Simulation summary

crystal; symmetry; system; method; remark; impurity–vacancy binding energy (positive if attractive) [eV]
VN; P-6m2; W migration by the vacancy mechanism, on V's site, paired with a vacancy of V; RPBE on r2SCAN geometries; not checked against measurements; 0.46
zirconium nitride ZrN; Fm-3m; vacancy-mediated migration of Si, substitutional on the Zr site, paired with V_Zr; r2SCAN; not checked against measurements; 0.58
niobium nitride Nb2N; P-31m; vacancy-mediated migration of Ru, substitutional on the Nb site, paired with V_Nb; PBEsol on r2SCAN geometries; "not checked against measurements; a structure wasn't relaxed in its final electronic state"; 0.53
hafnium nitride HfN; Fm-3m; vacancy-mediated migration of Ta, substitutional on the Hf site, paired with V_Hf; r2SCAN; not checked against measurements; 0.09